Relaxed structures from a DFT study of an O vacancy near the interface of SiO2 on the polar faces of Al0.25Ga0.75N

They can include metastable forms and reference structures, such as a clean host or a free molecule. Learned potentials proposed many of the starting structures, and made any amorphous part.

A periodic cell (Al20Ga59H6N75O72Si33), relaxed in r2SCAN:
265
Lattice="11.4786 0 0 -0.4415 11.4701 0 0.8757 -0.6175 24.9292" pbc="T T T"
N 2.316 8.817 0.45
N 8.501 7.154 0.5
N 4.637 11.044 0.588
N 9.42 4.135 0.678
N 6.253 4.87 0.745
N 3.307 5.694 0.722
N 0.173 6.426 0.704
N 5.429 7.913 0.692
N 1.046 3.373 0.847
N 10.768 9.544 0.842
N 1.896 0.401 0.86
N 10.391 1.111 0.923
N 7.241 1.883 0.863
N 4.145 2.671 0.946
N 7.798 10.312 0.85
Ga 10.307 7.694 1.237
Ga 4.106 9.282 1.226
Ga 3.756 0.825 1.317
Ga 11.169 4.679 1.344
Ga 8.045 5.379 1.256
Ga 1.934 7.013 1.271
Ga 7.23 8.499 1.314
Al 1.067 10.049 1.277
Ga 6.804 0.068 1.357
Ga 9.031 2.37 1.404
Ga 2.799 3.95 1.428
Al 5.033 6.151 1.378
Al 9.503 10.836 1.441
Al 0.609 1.636 1.459
Ga 5.923 3.145 1.495
N 8.058 5.425 3.24
N 10.297 7.705 3.212
N 4.124 9.21 3.226
N 1.12 9.968 3.196
N 6.792 0.071 3.306
N 3.741 0.833 3.288
N 0.645 1.626 3.321
N 8.997 2.384 3.345
N 11.191 4.672 3.288
N 5.026 6.199 3.277
N 1.991 7 3.255
N 7.18 8.465 3.26
N 9.469 10.778 3.31
N 5.929 3.183 3.406
N 2.825 3.977 3.361
Ga 1.963 0.308 3.888
Ga 10.346 1.105 3.937
Ga 4.142 2.632 3.944
Ga 9.414 4.186 3.93
Al 6.342 4.953 3.913
Al 3.278 5.732 3.903
Ga 0.185 6.466 3.88
Ga 8.541 7.199 3.889
Al 5.442 7.971 3.866
Al 2.398 8.748 3.887
Ga 10.805 9.486 3.871
Ga 7.687 10.258 3.914
Ga 4.591 11.004 3.925
Ga 7.235 1.857 3.969
Ga 1.048 3.413 3.956
N 1.95 0.32 5.833
N 6.356 4.947 5.804
N 3.25 5.745 5.802
N 8.56 7.218 5.838
N 5.435 8.01 5.779
N 2.423 8.731 5.816
N 10.803 9.499 5.817
N 10.344 1.093 5.867
N 7.224 1.822 5.904
N 4.139 2.628 5.881
N 1.015 3.423 5.888
N 9.469 4.187 5.876
N 0.215 6.439 5.853
N 7.655 10.294 5.865
N 4.618 10.992 5.893
Ga 2.808 3.945 6.443
Al 1.954 6.977 6.427
Al 6.796 0.068 6.473
Ga 3.707 0.825 6.482
Ga 0.63 1.598 6.5
Ga 9.017 2.37 6.48
Ga 5.925 3.163 6.483
Al 11.206 4.687 6.455
Ga 8.109 5.437 6.513
Ga 5.036 6.214 6.475
Ga 10.334 7.734 6.469
Ga 7.216 8.487 6.467
Al 4.158 9.237 6.455
Ga 1.074 10.017 6.492
Ga 9.463 10.766 6.467
N 11.207 4.674 8.338
N 1.968 6.968 8.334
N 6.794 0.087 8.362
N 3.672 0.871 8.44
N 0.661 1.556 8.446
N 9.02 2.348 8.405
N 5.893 3.196 8.438
N 2.849 3.914 8.371
N 10.315 7.768 8.413
N 7.192 8.449 8.415
N 4.202 9.209 8.385
N 9.471 10.752 8.395
N 8.07 5.406 8.468
N 5.094 6.194 8.456
N 1.085 10.082 8.466
Al 4.137 2.66 8.933
Ga 0.159 6.47 8.949
Ga 7.237 1.882 9.015
Ga 1.067 3.39 8.992
Ga 9.454 4.133 9.031
Ga 3.303 5.678 9.026
Al 5.493 7.945 9.045
Ga 2.389 8.758 8.969
Ga 7.7 10.254 9.002
Ga 4.59 11.055 8.979
Al 1.96 0.355 9.111
Ga 10.332 1.049 9.078
Al 6.354 4.915 9.123
Ga 8.563 7.207 9.08
Ga 10.78 9.538 9.164
N 4.107 2.701 10.768
N 1.049 3.357 10.905
N 0.214 6.513 10.873
N 7.69 10.239 10.891
N 10.323 1.062 10.994
N 7.268 1.88 10.964
N 9.481 4.061 10.957
N 3.247 5.722 11.01
N 8.587 7.189 11.02
N 5.439 7.97 10.984
N 2.434 8.714 10.966
N 4.55 11.023 10.978
N 1.964 0.403 11.084
N 6.356 4.892 11.1
N 10.824 9.562 11.129
Al 1.934 6.965 11.254
Al 4.162 9.253 11.302
Ga 6.832 0.068 11.487
Ga 3.794 0.982 11.526
Ga 11.264 4.688 11.464
Al 0.556 1.642 11.565
Al 9.021 2.304 11.565
Ga 5.837 3.043 11.563
Ga 2.783 3.889 11.63
Ga 7.259 8.481 11.597
Ga 8.207 5.375 11.651
Ga 10.361 7.746 11.74
Ga 1.14 10.043 11.743
Ga 5.017 6.181 11.778
Ga 9.351 10.761 11.937
O 5.053 1.974 13.029
H 2.822 3.799 13.151
O 11.503 5.168 13.219
O 6.858 -0.147 13.26
O 11.747 1.883 13.267
O 9.073 2.084 13.316
H 10.435 7.729 13.277
O 8.786 5.233 13.384
O 7.182 8.694 13.41
O 1.824 9.838 13.447
O 4.995 6.097 13.615
Si 7.365 10.213 13.944
Si 10.428 2.091 14.127
Si 10.197 5.222 14.12
O 3.251 7.811 14.449
Si 5.19 2.296 14.627
O 6.338 3.477 14.729
Si 2.737 9.347 14.673
O 4.082 10.266 14.708
O 10.353 3.705 14.917
Si 4.11 6.494 14.903
O 3.732 2.785 15.156
O 2.99 5.337 15.22
O 10.244 6.29 15.334
O 5.63 1.047 15.54
O 6.693 10.28 15.464
O 10.749 1.536 15.645
Si 5.199 10.902 15.715
O 7.739 5.678 15.805
O 1.221 3.406 15.936
Si 2.784 3.875 15.87
Si 7.065 4.189 15.993
O 1.988 9.409 16.093
Si 11.192 3.005 16.232
Si 8.985 6.637 16.289
O 4.963 6.719 16.32
O 8.75 8.248 16.41
O 8.144 3.16 16.633
O 10.956 9.696 16.664
O 5.902 4.413 17.096
O 4.687 10.558 17.22
Si 0.944 9.365 17.301
Si 9.485 9.416 17.288
O 3.158 3.92 17.413
O 8.568 10.743 17.494
Si 5.529 5.899 17.639
O 10.528 3.316 17.654
O 9.401 6.165 17.778
Si 8.936 3.062 18.05
O 0.949 7.897 18.021
O 6.869 6.42 18.445
O 1.38 10.513 18.376
O 8.79 1.611 18.706
Si 5.262 -0.458 18.769
Si 8.392 0.045 18.804
Si 3.173 4.676 18.816
O 4.399 5.744 18.783
O 9.826 8.958 18.813
Si 8.32 5.83 18.938
O 6.815 -0.093 18.963
O 4.418 0.913 19.037
O 8.372 4.199 19.063
O 1.826 5.541 19.058
Si 1.327 7.054 19.364
O 4.362 9.764 19.727
O 3.396 3.45 19.831
Si 1.634 -0.355 19.878
O 2.069 1.201 20.022
Si 3.572 1.858 20.069
O 2.536 7.848 20.076
O 8.584 10.845 20.141
Si 9.87 9.878 20.162
O 8.822 6.503 20.307
O 11.51 6.869 20.334
O 11.13 10.883 20.281
Si 3.243 9.145 20.739
O 2.126 10.308 20.919
Si 10.106 7.139 21.075
O 9.911 8.736 21.29
O 4.384 1.862 21.46
O 5.819 -0.287 22.068
O 3.672 8.675 22.242
Si 5.272 1.129 22.571
O 10.073 6.461 22.569
O 5.362 4.165 23.23
O 1.593 7.288 23.229
O 6.157 8.616 23.16
O 11.481 4.282 23.269
O 2.766 4.67 23.344
O 6.463 1.913 23.352
O 10.231 1.9 23.367
O 8.791 4.076 23.376
O 7.396 6.229 23.408
O 1.566 0.85 23.48
O 4.68 6.59 23.54
Ga 6.032 10.355 23.526
O 8.22 -0.58 23.562
O 8.726 8.311 23.596
Si 2.73 8.36 23.553
O 10.351 10.324 23.611
O 4.146 0.629 23.706
Ga 7.031 3.692 23.727
Ga 1.209 5.555 23.681
Si 8.947 6.726 23.702
O 2.017 9.834 23.692
Si 10.226 3.444 23.79
Si 6.151 7.218 23.846
Ga 11.301 0.568 23.875
Si 4.215 5.051 23.851
Si 2.736 -0.077 24.027
Si 8.879 9.842 24.008
H 8.08 1.232 24.766
H 1.953 2.747 24.751
H 11.588 9.019 24.75
H 5.108 2.091 24.861

A periodic cell (Al20Ga59H6N75O72Si33, charge +1, net moment 1 μB), relaxed in r2SCAN:
265
Lattice="11.4786 0 0 -0.4415 11.4701 0 0.8757 -0.6175 24.9292" pbc="T T T"
N 8.514 7.175 0.515
N 2.331 8.833 0.462
N 4.663 11.069 0.581
N 9.445 4.152 0.682
N 6.274 4.893 0.746
N 3.333 5.714 0.72
N 0.195 6.439 0.715
N 5.445 7.946 0.69
N 1.918 0.416 0.888
N 10.419 1.127 0.931
N 7.27 1.907 0.864
N 4.176 2.693 0.947
N 1.077 3.39 0.854
N 10.786 9.559 0.857
N 7.824 10.344 0.859
Ga 10.332 7.709 1.239
Ga 4.129 9.312 1.22
Ga 3.788 0.848 1.308
Ga 11.197 4.693 1.344
Ga 8.069 5.396 1.255
Ga 1.96 7.028 1.271
Ga 7.25 8.53 1.313
Al 1.088 10.064 1.286
Ga 6.826 0.092 1.352
Ga 9.06 2.389 1.406
Ga 2.833 3.97 1.425
Al 5.06 6.178 1.372
Al 9.53 10.856 1.45
Al 0.636 1.657 1.469
Ga 5.953 3.168 1.495
N 8.101 5.443 3.241
N 10.343 7.722 3.222
N 4.169 9.232 3.225
N 1.163 9.983 3.206
N 6.837 0.092 3.306
N 3.789 0.854 3.286
N 0.688 1.645 3.333
N 11.236 4.689 3.292
N 5.072 6.22 3.276
N 2.038 7.016 3.255
N 7.224 8.487 3.262
N 9.514 10.796 3.323
N 9.042 2.403 3.353
N 5.974 3.202 3.408
N 2.873 3.996 3.362
Ga 2.015 0.326 3.875
Ga 10.391 1.125 3.939
Ga 4.189 2.65 3.94
Ga 1.099 3.436 3.949
Ga 9.46 4.207 3.924
Al 6.387 4.972 3.908
Al 3.327 5.751 3.899
Ga 0.237 6.482 3.871
Ga 8.583 7.217 3.879
Al 5.488 7.991 3.858
Al 2.448 8.763 3.879
Ga 10.852 9.503 3.872
Ga 7.729 10.279 3.909
Ga 4.637 11.024 3.917
Ga 7.278 1.876 3.963
N 2.025 0.336 5.827
N 6.417 4.961 5.804
N 3.314 5.764 5.802
N 8.619 7.232 5.835
N 5.502 8.026 5.774
N 2.495 8.744 5.809
N 10.87 9.515 5.831
N 10.409 1.113 5.882
N 7.284 1.838 5.905
N 4.203 2.645 5.885
N 1.084 3.445 5.886
N 9.534 4.209 5.877
N 0.288 6.452 5.85
N 7.718 10.311 5.872
N 4.685 11.011 5.889
Ga 2.879 3.966 6.436
Al 11.275 4.706 6.448
Al 2.025 6.999 6.428
Ga 10.401 7.731 6.437
Al 4.23 9.256 6.444
Al 6.857 0.086 6.467
Ga 3.782 0.839 6.481
Ga 0.716 1.62 6.468
Ga 9.07 2.397 6.457
Ga 5.987 3.18 6.48
Ga 8.168 5.452 6.503
Ga 5.1 6.232 6.465
Ga 7.278 8.5 6.453
Ga 1.163 10.03 6.468
Ga 9.524 10.781 6.452
N 11.29 4.691 8.339
N 2.056 7 8.346
N 6.875 0.1 8.368
N 3.765 0.88 8.445
N 0.773 1.582 8.422
N 9.083 2.378 8.392
N 5.976 3.206 8.445
N 2.936 3.934 8.369
N 5.174 6.211 8.446
N 10.398 7.749 8.385
N 7.274 8.464 8.415
N 4.302 9.23 8.363
N 9.552 10.77 8.415
N 8.141 5.419 8.467
N 1.201 10.091 8.451
Al 4.219 2.672 8.93
Ga 10.443 1.127 8.951
Ga 7.309 1.89 9.021
Ga 1.161 3.419 8.981
Ga 9.534 4.159 9.018
Ga 3.388 5.7 9.02
Ga 0.259 6.481 8.952
Al 5.564 7.961 9.043
Ga 2.529 8.784 8.999
Ga 10.915 9.501 9.024
Ga 7.745 10.26 8.963
Ga 4.674 11.053 9.007
Al 2.06 0.366 9.097
Al 6.421 4.932 9.118
Ga 8.643 7.212 9.059
N 4.189 2.714 10.766
N 10.456 1.131 10.898
N 1.143 3.387 10.901
N 9.573 4.067 10.949
N 0.322 6.541 10.889
N 7.801 10.249 10.922
N 7.358 1.878 10.995
N 3.338 5.75 11.001
N 8.691 7.18 11.004
N 5.565 7.966 10.959
N 2.599 8.757 11.004
N 10.945 9.531 11.011
N 4.684 11.043 10.99
N 2.063 0.402 11.09
N 6.423 4.897 11.107
Ga 9.576 10.803 11.223
Al 2.049 7.013 11.264
Ga 3.905 0.989 11.539
Al 9.112 2.323 11.55
Ga 11.353 4.711 11.47
Al 4.353 9.271 11.539
Ga 6.93 0.091 11.578
Al 0.694 1.677 11.554
Ga 5.909 3.052 11.561
Ga 2.882 3.924 11.618
Ga 8.272 5.365 11.628
Ga 7.367 8.439 11.582
Ga 10.452 7.734 11.734
Ga 1.241 10.028 11.7
Ga 5.093 6.206 11.792
O 5.061 1.895 13.024
H 2.91 3.85 13.138
O 11.828 1.874 13.246
O 11.479 5.168 13.237
O 9.176 1.919 13.265
H 10.428 7.812 13.266
O 7.048 -0.25 13.361
O 8.763 5.155 13.373
O 7.233 8.564 13.43
O 1.391 9.517 13.45
O 4.953 6.172 13.636
Si 6.276 9.752 13.884
Si 10.506 2.052 14.11
Si 10.165 5.172 14.128
O 3.259 7.901 14.525
Si 5.097 2.26 14.624
O 6.264 3.41 14.725
Si 2.39 9.282 14.679
O 3.397 10.577 14.725
O 10.328 3.64 14.898
Si 4.065 6.529 14.94
O 3.643 2.793 15.11
O 2.944 5.359 15.228
O 10.166 6.238 15.338
O 5.779 9.844 15.409
O 5.468 0.982 15.546
O 10.81 1.484 15.62
O 7.649 5.617 15.767
Si 4.586 10.913 15.786
Si 2.733 3.891 15.877
O 1.163 3.45 15.963
Si 6.984 4.137 15.989
O 1.702 9.218 16.114
Si 11.157 2.964 16.248
Si 8.884 6.57 16.275
O 4.905 6.689 16.368
O 8.588 8.168 16.361
O 8.08 3.114 16.599
O 10.74 9.694 16.689
O 5.826 4.36 17.093
Si 9.263 9.355 17.256
O 4.148 10.634 17.296
O 3.131 3.876 17.415
Si 0.711 9.341 17.352
O 8.289 10.648 17.396
O 10.444 3.219 17.652
Si 5.45 5.834 17.675
O 9.305 6.101 17.762
Si 8.842 2.981 18.029
O 0.722 7.909 18.12
O 1.191 10.528 18.366
O 6.795 6.344 18.472
O 8.636 1.52 18.642
Si 8.164 -0.028 18.721
Si 4.999 -0.417 18.811
O 6.578 -0.132 18.795
Si 3.058 4.641 18.821
O 4.323 5.663 18.821
O 9.577 8.897 18.782
Si 8.251 5.753 18.944
O 8.297 4.119 19.048
O 1.712 5.529 18.965
O 4.258 0.986 19.13
Si 1.217 7.017 19.381
O 4.165 9.814 19.786
Si 1.423 -0.407 19.899
O 3.146 3.436 19.881
O 1.911 1.123 20.143
O 2.478 7.76 20.063
Si 9.646 9.83 20.12
O 8.329 10.761 20.067
Si 3.377 1.864 20.179
O 10.888 10.866 20.218
O 8.768 6.404 20.316
O 11.444 6.815 20.394
Si 3.071 9.098 20.751
O 1.845 10.151 20.917
Si 10.021 7.099 21.082
O 9.759 8.696 21.251
O 4.238 1.894 21.545
O 5.818 -0.223 22.037
O 3.598 8.683 22.233
Si 5.233 1.165 22.578
O 10.034 6.464 22.588
O 6.13 8.652 23.146
O 5.382 4.224 23.207
O 11.487 4.297 23.264
O 2.778 4.693 23.348
O 1.563 7.307 23.266
O 10.249 1.909 23.378
O 6.427 1.953 23.35
O 8.798 4.08 23.384
O 7.387 6.254 23.419
O 1.591 0.868 23.5
O 4.669 6.632 23.55
Ga 6.04 10.399 23.491
O 8.232 -0.558 23.556
O 8.707 8.334 23.626
Si 2.712 8.368 23.578
O 10.364 10.336 23.605
O 4.172 0.599 23.745
Ga 7.034 3.722 23.723
Ga 1.214 5.563 23.687
Si 8.933 6.749 23.728
O 2.006 9.845 23.733
Si 10.237 3.456 23.791
Si 4.227 5.083 23.846
Si 6.146 7.257 23.842
Ga 11.322 0.578 23.879
Si 8.891 9.867 24.015
Si 2.745 -0.071 24.059
H 8.117 1.258 24.767
H 1.981 2.758 24.758
H 11.609 9.035 24.765
H 5.154 2.113 24.862

A periodic cell (Al20Ga59H6N75O72Si33), relaxed in r2SCAN:
265
Lattice="11.4786 0 0 -0.4415 11.4701 0 0.8757 -0.6175 24.9292" pbc="T T T"
N 8.515 7.18 0.512
N 2.33 8.838 0.453
N 4.664 11.073 0.574
N 9.446 4.156 0.675
N 6.276 4.897 0.737
N 3.335 5.717 0.713
N 0.196 6.441 0.708
N 5.447 7.95 0.684
N 1.078 3.394 0.847
N 10.788 9.564 0.849
N 1.919 0.421 0.88
N 10.421 1.131 0.924
N 7.272 1.912 0.854
N 4.178 2.696 0.937
N 7.827 10.348 0.852
Ga 10.335 7.713 1.24
Ga 4.129 9.316 1.218
Ga 6.828 0.098 1.348
Ga 3.789 0.852 1.307
Ga 11.198 4.697 1.343
Ga 8.071 5.399 1.254
Ga 1.961 7.032 1.268
Ga 7.251 8.534 1.312
Al 1.089 10.069 1.285
Ga 9.063 2.393 1.403
Ga 2.835 3.974 1.421
Al 5.061 6.181 1.368
Al 9.532 10.859 1.448
Al 0.638 1.661 1.467
Ga 5.955 3.172 1.489
N 8.106 5.446 3.234
N 2.041 7.02 3.246
N 10.348 7.726 3.216
N 4.173 9.236 3.215
N 1.167 9.988 3.198
N 6.841 0.097 3.297
N 3.791 0.859 3.278
N 0.692 1.649 3.327
N 9.047 2.407 3.346
N 11.24 4.693 3.287
N 5.075 6.223 3.267
N 7.228 8.491 3.255
N 9.519 10.8 3.317
N 5.978 3.206 3.398
N 2.877 4.001 3.354
Ga 2.019 0.329 3.879
Ga 10.396 1.129 3.941
Ga 4.193 2.655 3.94
Ga 9.465 4.211 3.927
Al 6.391 4.975 3.906
Al 3.33 5.755 3.898
Ga 0.242 6.486 3.875
Ga 8.589 7.22 3.88
Al 5.492 7.994 3.855
Al 2.452 8.767 3.878
Ga 10.858 9.507 3.875
Ga 7.734 10.283 3.908
Ga 4.641 11.029 3.915
Ga 7.282 1.881 3.962
Ga 1.103 3.44 3.951
N 2.03 0.338 5.822
N 6.424 4.964 5.795
N 3.318 5.769 5.794
N 0.296 6.457 5.846
N 8.628 7.235 5.827
N 5.509 8.029 5.761
N 2.501 8.748 5.797
N 10.88 9.518 5.827
N 10.416 1.117 5.876
N 7.291 1.843 5.896
N 4.21 2.65 5.877
N 1.09 3.448 5.882
N 9.542 4.213 5.874
N 7.726 10.316 5.86
N 4.692 11.016 5.876
Ga 2.886 3.971 6.44
Al 2.035 7.007 6.436
Ga 10.409 7.736 6.444
Al 4.237 9.26 6.442
Al 6.864 0.09 6.465
Ga 3.788 0.843 6.484
Ga 0.722 1.622 6.474
Ga 9.076 2.4 6.464
Ga 5.995 3.184 6.484
Al 11.283 4.711 6.454
Ga 8.174 5.456 6.507
Ga 5.106 6.236 6.466
Ga 7.284 8.504 6.453
Ga 1.175 10.03 6.48
Ga 9.532 10.784 6.455
N 11.3 4.698 8.339
N 2.069 7.011 8.345
N 4.314 9.234 8.341
N 6.887 0.104 8.351
N 3.771 0.886 8.434
N 0.779 1.584 8.421
N 9.092 2.381 8.392
N 5.984 3.209 8.44
N 2.942 3.938 8.366
N 5.181 6.21 8.431
N 10.409 7.753 8.385
N 7.285 8.467 8.399
N 9.564 10.773 8.405
N 8.149 5.422 8.463
N 1.217 10.09 8.454
Al 4.226 2.674 8.93
Ga 10.45 1.124 8.96
Ga 7.314 1.885 9.029
Ga 1.169 3.422 8.987
Ga 9.542 4.164 9.022
Ga 3.397 5.708 9.025
Ga 0.277 6.49 8.962
Al 5.57 7.967 9.046
Ga 2.563 8.794 9.039
Ga 10.927 9.506 9.034
Ga 7.752 10.263 8.968
Ga 4.687 11.049 9.017
Al 2.072 0.368 9.103
Al 6.426 4.937 9.122
Ga 8.648 7.221 9.065
N 4.196 2.719 10.762
N 10.463 1.129 10.903
N 1.149 3.387 10.903
N 9.585 4.072 10.948
N 0.345 6.546 10.895
N 5.582 7.95 10.921
N 7.811 10.248 10.905
N 7.367 1.883 10.992
N 3.347 5.749 10.997
N 8.709 7.18 10.999
N 2.64 8.766 11.027
N 10.958 9.536 11.013
N 4.697 11.056 10.953
N 2.071 0.405 11.088
N 6.431 4.898 11.106
Ga 9.573 10.796 11.24
Al 2.075 7.03 11.278
Ga 3.928 0.978 11.52
Al 9.116 2.325 11.546
Ga 11.365 4.718 11.472
Ga 6.932 0.087 11.607
Al 0.703 1.675 11.558
Ga 5.917 3.051 11.561
Ga 2.895 3.927 11.618
Ga 8.278 5.373 11.625
Ga 7.367 8.433 11.605
Ga 10.462 7.74 11.734
Al 4.446 9.29 11.716
Ga 1.272 10.019 11.701
Ga 5.108 6.235 11.784
O 5.06 1.905 13.019
H 2.903 3.85 13.138
O 11.48 5.162 13.243
O 9.179 1.94 13.264
O 11.832 1.874 13.251
H 10.441 7.798 13.266
O 7.04 -0.281 13.36
O 8.763 5.148 13.372
O 7.208 8.573 13.416
O 1.363 9.495 13.452
O 4.919 6.174 13.631
Si 6.038 9.683 13.699
Si 10.507 2.052 14.108
Si 10.162 5.172 14.127
Si 5.097 2.236 14.624
O 3.216 7.891 14.582
O 6.262 3.39 14.741
Si 2.353 9.279 14.693
O 3.285 10.617 14.798
O 10.33 3.643 14.907
Si 4.05 6.531 14.944
O 3.644 2.783 15.109
O 2.937 5.348 15.238
O 10.155 6.239 15.338
O 5.685 9.793 15.306
O 5.452 0.961 15.547
O 10.805 1.482 15.62
O 7.645 5.593 15.776
Si 4.575 10.878 15.759
Si 2.737 3.877 15.874
O 1.165 3.437 15.973
Si 6.981 4.113 16.001
O 1.624 9.174 16.112
Si 11.157 2.958 16.248
Si 8.87 6.56 16.273
O 4.901 6.662 16.376
O 8.56 8.151 16.376
O 8.082 3.093 16.614
O 10.688 9.714 16.728
O 5.834 4.337 17.117
Si 9.208 9.347 17.267
O 4.194 10.607 17.298
O 3.135 3.861 17.416
Si 0.666 9.343 17.359
O 8.229 10.634 17.427
O 10.45 3.209 17.659
Si 5.448 5.816 17.679
O 9.3 6.088 17.761
Si 8.85 2.969 18.039
O 0.674 7.923 18.157
O 1.181 10.534 18.359
O 6.791 6.328 18.485
O 8.655 1.511 18.667
Si 4.989 -0.413 18.804
Si 8.144 -0.025 18.754
Si 3.05 4.633 18.814
O 4.323 5.645 18.832
O 9.518 8.877 18.794
O 6.559 -0.08 18.866
O 1.708 5.533 18.945
Si 8.251 5.741 18.945
O 4.211 0.979 19.105
O 8.306 4.108 19.06
Si 1.208 7.013 19.383
O 4.152 9.824 19.792
Si 1.405 -0.416 19.893
O 3.112 3.43 19.883
O 2.477 7.751 20.058
Si 9.626 9.816 20.122
O 8.313 10.755 20.096
O 1.888 1.114 20.159
Si 3.355 1.857 20.168
O 10.87 10.852 20.202
O 8.773 6.39 20.319
O 11.453 6.786 20.415
Si 3.06 9.096 20.743
O 1.821 10.134 20.91
Si 10.024 7.086 21.084
O 9.771 8.683 21.253
O 4.238 1.885 21.523
O 5.816 -0.228 22.036
O 3.591 8.683 22.226
Si 5.231 1.165 22.564
O 10.034 6.46 22.594
O 6.131 8.655 23.14
O 5.38 4.225 23.201
O 6.425 1.956 23.333
O 11.489 4.296 23.256
O 2.777 4.701 23.341
O 1.556 7.313 23.264
O 10.25 1.911 23.37
O 8.797 4.076 23.375
O 7.388 6.258 23.416
O 8.233 -0.555 23.55
O 1.59 0.874 23.493
O 4.672 6.635 23.542
Ga 6.04 10.402 23.491
O 8.707 8.338 23.62
Si 2.707 8.374 23.573
O 10.364 10.34 23.594
O 4.168 0.609 23.734
Ga 7.033 3.722 23.717
Ga 1.211 5.567 23.683
Si 8.933 6.754 23.729
O 2.004 9.852 23.724
Si 10.237 3.458 23.786
Si 4.227 5.087 23.841
Si 6.147 7.261 23.838
Ga 11.323 0.581 23.875
Si 8.892 9.872 24.01
Si 2.745 -0.064 24.053
H 8.122 1.262 24.758
H 1.981 2.762 24.751
H 11.611 9.038 24.758
H 5.154 2.115 24.852
